{"compound": "WCl5 adsorbed on amorphous SiO2 with 4.1 OH per nm²", "system": "coverage 0.69 per nm², intact", "method": "HSE06-D3//r²SCAN+rVV10", "remark": "the same calculation in r2SCAN+rVV10 missed its lab check; one small patch, and a learned potential made the glass; the surface is metastable, as it has a lower form", "adsorption energy (negative if bound) [eV]": -1.16}
{"compound": "TiSi2", "space_group": "Fddd", "system": "F bound to the Si vacancy", "method": "PBEsol on rescaled r²SCAN geometries", "remark": "not checked against measurements", "log10 of the vacancies per host atom needed to trap half of the F (100 °C)": -42.8, "log10 of the vacancies per host atom needed to trap half of the F (400 °C)": -23.9, "log10 of the vacancies per host atom needed to trap half of the F (800 °C)": -15.1}
{"compound": "ferroelectric orthorhombic HfO2", "system": "beryllium at the hafnium position (Be_{Hf}), using elemental reference phases for the atomic chemical potentials", "method": "rev-vdW-DF2 with HSE06 band edges", "remark": "not checked against measurements", "formation energy with Fermi level in mid gap [eV]": 4.91, "most stable charge with Fermi level in mid gap [e]": -2}
{"compound": "bare Ru(0001)", "system": "C atom (bonded to 2 N, and to 3 Ru of the surface) of intact adsorbed 1,3-dimethylimidazol-2-ylidene, coverage 0.99 per nm²", "method": "RPBE ΔSCF on r²SCAN+rVV10 geometries", "remark": "not checked against measurements", "core-level C 1s binding-energy shift (relative to C bonded to 2 N in gaseous IMe, after adding the adsorbate-free surface's work function) [eV]": 0.17}
{"compound": "H interstitial defect in a low-density amorphous InGaZnO4 network (4.75 g cm⁻³)", "system": "averaged over samples, EF at the CBM, relative to ½H2", "method": "DFT-HSE06", "remark": "a learned potential made the glass; not checked against measurements", "formation energy at the most stable site (charge +1) [eV]": -0.99, "formation energy at the most stable site (charge -1, counting only the hydride at -1) [eV]": 0.12}
{"compound": "gas-phase dissociation MoCl2(NMe2)⁺ → MoCl2 + NMe2⁺", "method": "ωB97M-V//ωB97X-D3(BJ)", "remark": "not checked against measurements; a ground state's spin is unsure; the ion is taken intact, though it has a lower isomer", "dissociation energy at 0 K [eV]": 4.41}
{"compound": "elementary step cyclo[CH(SiH)CHCHCHCH]* → C5H5* + SiH* on TiSi(210) (Si termination, cell axes b < c < a)", "method": "r²SCAN+rVV10//rev-vdW-DF2", "remark": "the same calculation in rev-vdW-DF2 missed its lab check", "activation barrier from the adsorbed reactant [eV]": 0.76}
{"compound": "SiC", "space_group": "P63mc", "system": "C-site vacancy at the core of the Si-core basal 90° partial (Shockley type), 4H polytype, Burgers vector 1/3⟨1-100⟩, line along ⟨11-20⟩, glide plane (0001), core structure: glide set, with the double-period reconstruction, one defect per 12.3 Å of line", "method": "DFT-r2SCAN", "remark": "this method missed its lab check in Si", "binding energy to the dislocation (positive if they attract, Fermi level 0.48 eV above the valence band) [eV]": 1.47, "binding energy to the dislocation (positive if they attract, Fermi level 2.4 eV above the valence band) [eV]": 2.99}
{"compound": "the reaction HCO* → CH* + O* on Si-terminated NiSi2(111)", "method": "harmonic transition-state theory on optB88-vdW//rev-vdW-DF2", "remark": "the same calculation in rev-vdW-DF2 missed its lab check on barriers", "log10 of the forward rate constant in s⁻¹ (200 °C)": 1.0, "log10 of the forward rate constant in s⁻¹ (300 °C)": 3.2, "log10 of the forward rate constant in s⁻¹ (400 °C)": 4.8, "log10 of the backward rate constant in s⁻¹ (300 °C, per site at unit coverages)": 1.9}
{"compound": "diffusion of subsurface B toward the Al/Ni-terminated NiAl(110) surface", "system": "1.4 B/nm², most stable site at 2.15–4.3 Å depth → most stable site at depth ≤ 2.15 Å", "method": "BEEF-vdW on rescaled rev-vdW-DF2 geometries", "remark": "not checked against measurements; a whole plane shifted sideways, so it may depend on the slab's size", "overall barrier (without zero-point energy) [eV]": 0.07}
{"compound": "Rh(C2H4)2Cp adsorbed on Al/Rh-terminated RhAl(110)", "method": "rev-vdW-DF2", "remark": "this method missed its lab check", "formation energy (against Rh(C2H4)2Cp(g)) [eV]": -0.78, "formation energy (against Rh(s), CH4(g) and H2(g)) [eV]": 9.62}
{"compound": "Ge(110):H", "system": "reaction H* + H* → H2(g) (recombinative desorption) at two top atoms that surface each other across a trough (Ge-H and Sn-H), cell cross-section 1.36 nm² parallel to the surface", "method": "r²SCAN+rVV10", "remark": "this method missed its lab check on barriers", "activation barrier [eV]": 1.37, "reverse barrier (from the adsorbed products) [eV]": 0.08, "overall barrier (largest rise from any state to a later one, desorption included) [eV]": 1.37}